Simulation summary

one-shot HSE06 on r2SCAN+rVV10 orbitals and geometries run on a free-standing (101) film of 5 cation layers cut from tetragonal (P42/nmc) HfO2, indexed on a 3.6 × 3.6 × 5.2 Å cell, with 5 H2O taken up on each face per 45 Å² cell (remark: not checked against measurements; it may have no barrier to the lower form; some molecules are loosely bound and turn easily; sensitive to the arrangement of H; only metastable) finished: change in ionisation energy from the bare film (from the bulk band edge, mean of both faces) = -0.58 eV